First-principles data

Within LDA, In2GaAl2As5 [C2/m] (remark: doubtful: it includes the strain energy of another functional's geometry) is found to have a mixing energy relative to In3Al2As5 and Ga3Al2As5 in the C2/m structure of 7.184 meV atom⁻¹.

Within r2SCAN+rVV10, substitutional Ge on the Ru site in RuAl6 [Cmcm] (1 in 4) is found to have an electronic density of states near the Fermi level (within about 0.4 eV) of 0.348 states/eV per atom.